Computed values

Within PBEsol ΔSCF on r²SCAN+rVV10 geometries, a surface W atom (bonded to 10 W, and to O of the adsorbate; 0.1 Å above the adsorbate-free surface's top heavy atom; one of 3 alike) beside intact adsorbed EtCOOH on uncovered (110) face of tungsten (adsorbed at an areal density of 0.88/nm²) (remark: its lab check passed, but had no case like this) is found to have a core-level W 4f7/2 binding energy (from the Fermi level, calibrated to one measured line) of 31.40 eV and a core-level W 4f7/2 binding-energy shift (relative to the substrate's own line) of 0.01 eV.